Calculated properties

EuLaCo2Ge4 (europium lanthanum cobalt germanide) (space group Immm, No. 71) / PBE+U / lattice parameter a: 4.286 Å / b-axis lattice constant: 8.878 Å / c-axis length: 16.05 Å